compound & case & functional & remark & result \\
\hline
low-density amorphous InGaZnO$_{4}$ (4.75 g/cm³) & In atom (bonded to 4 O; to 5 O without the defect; 2.65 Å from the defect) at an O vacancy holding one H (charge +1; as H on metal; the missing O was bonded to 2 In, 1 Ga and 1 Zn; nearest metals Zn at 2.1 Å, Ga at 2.2 Å, In at 2.6 Å, In at 2.7 Å and Ga at 3.3 Å) & HSE06 on r²SCAN geometries & such values missed their lab check, which had only other elements; a learned potential made the glass & quadrupole coupling constant C_Q of ¹¹⁵In 430 MHz \\
amorphous oxide with a metal composition of In:Ga:Zn = 2:1:3 & In atom (bonded to 5 O; 3.34 Å from the defect) at interstitial H (charge -1; as H on metal; nearest metals Ga at 1.6 Å, Ga at 2.0 Å, Zn at 2.6 Å, Zn at 3.1 Å and In at 3.3 Å) & DFT-r2SCAN & such values missed their lab check, which had only other elements; a learned potential made the glass; usually not the lowest form at this charge & quadrupole coupling constant C_Q of ¹¹⁵In 231 MHz; η (EFG) 0.74 \\
In$_{2}$O$_{3}$ (amorphous) & In atom (bonded to 5 O at 2.04 to 2.22 Å) (the lower in coupling of 2 such), defect-free, quenched sample 1 & r²SCAN with semicore states & such values missed their lab check, which had only other elements; a learned potential made the glass; the sign means little, as η is near 1 & quadrupole coupling constant C_Q of ¹¹⁵In 244 MHz \\
amorphous In-Ga-Zn oxide (In:Ga:Zn = 4:2:3) & In atom (bonded to 6 O; 3.14 Å from the defect) at interstitial H (charge -1; as a hydroxyl; nearest metals In at 2.4 Å, In at 2.5 Å, Ga at 2.9 Å, Ga at 2.9 Å and In at 3.1 Å) & LAK on r²SCAN geometries & such values missed their lab check, which had only other elements; a learned potential made the glass; it may ionize in a larger cell; metals trap two of the electrons, and in HSE06 such forms are almost never as stable as charge +1; includes a lasting rearrangement of the glass & quadrupole coupling constant C_Q of ¹¹⁵In -49 MHz \\